CHCCHCCF2 adsorbed on θ-CuAl2(101) (Al/Cu-terminated) by detailed balance with unit sticking on optB88-vdW//rev-vdW-DF2 (remark: the same calculation in rev-vdW-DF2 missed its lab check on binding energies) → desorption rate constant at 200 °C, log10(k/s⁻¹) -13.4, desorption rate constant at 300 °C, log10(k/s⁻¹) -7.5, desorption rate constant at 400 °C, log10(k/s⁻¹) -3.5
EtCpH on Ir(100), EtCpH: 1-ethylcyclopentadiene by detailed balance with unit sticking on optB88-vdW//rev-vdW-DF2 (remark: the same calculation in rev-vdW-DF2 missed its lab check on binding energies) → desorption rate constant at 200 °C, log10(k/s⁻¹) -12.7, desorption rate constant at 300 °C, log10(k/s⁻¹) -7.1, desorption rate constant at 400 °C, log10(k/s⁻¹) -3.2
AlH2I* on Al-terminated NiAl(100) by detailed balance with unit sticking on rev-vdW-DF2 (remark: this method missed its lab check on binding energies) → desorption rate constant at 200 °C, log10(k/s⁻¹) -12.3, desorption rate constant at 300 °C, log10(k/s⁻¹) -7.1, desorption rate constant at 400 °C, log10(k/s⁻¹) -3.5
CH3NCH2 on Al-terminated D0₂₃-ZrAl3(110) by detailed balance with unit sticking on r²SCAN+rVV10//rev-vdW-DF2 (remark: the same calculation in rev-vdW-DF2 missed its lab check on binding energies) → desorption rate constant at 200 °C, log10(k/s⁻¹) 0.8, desorption rate constant at 300 °C, log10(k/s⁻¹) 3.8, desorption rate constant at 400 °C, log10(k/s⁻¹) 5.9